Calculated properties

rhombohedral selenium (Se) in R-3 | HSE06 | calculated band gap 2.1 eV [lab value: band gap = 1.9 eV (rhombohedral (Se6 rings))]
orthorhombic HfWO5 in Pmn21 | HSE06 | calculated band gap 2.1 eV
tetragonal Ba2HfRuO6 in P4/mmm, -0.8% biaxial strain in the (001) plane | HSE03 (remark: not the ground state) | calculated band gap 0.0 eV
trigonal barium magnesium niobate (Ba3MgNb2O9) in P-3m1, -1.2% uniaxial strain along [0001] | PBE0@PBE | calculated band gap 5.3 eV
ferroelectric lithium tantalate, +2.4% biaxial strain in the (0001) plane | PBE | calculated band gap 3.7 eV [lab value: unstrained LiTaO3 (R3c): band gap = 4.7 eV]
cubic Au4InSb in F-43m, at 2 GPa | HSE06 | calculated band gap 0.0 eV
rhombohedral AuVO2 in R-3m, spins ferromagnetic | LDA | calculated band gap 0.0 eV
hexagonal YAgSi in P-62m | PW91 | calculated band gap 0.0 eV